Simulation summary

formula  system  theory  remark  reaction energy after byproduct desorption, relative to the separated reactants [eV]  energy of the separated products relative to the separated reactants for the best site identified [eV]
OH-terminated α-cristobalite SiO2(101) with 4.9 OH nm⁻² as single silanols  reaction Ga-O-H* + SiH(NMe2)3 → Ga-O-SiH(NMe2)2* + HNMe2 (next cycle's ligand exchange; following O-H* + GaMe3 → O-GaMe2* + CH4 and then O-GaMe2* + H2O → O-GaMe(OH)* + CH4 and then O-GaMe(OH)* + H2O → O-Ga(OH)2* + CH4; the grafted Ga is bonded to one O and one OH of the surface), calculated in a cell of 1.63 square nanometers  rev-vdW-DF2//r2SCAN+rVV10  not checked against measurements; the starting surface has a lower form  -1.18  -1.27